Simulation summary

tetragonal Ti-Co-Pd compound Ti2CoPd in P4/mmm, tetragonal by DFT-PBEsol => density of states within about 0.4 eV of the Fermi level 1.162 states/eV per atom, spin polarisation near the Fermi level 2.50 %, largest spin moment on one atom 0.147 μB
Ba2AgIn7 in C222 by hybrid DFT (HSE06) => density of states within about 0.4 eV of the Fermi level 0.323 states/eV per atom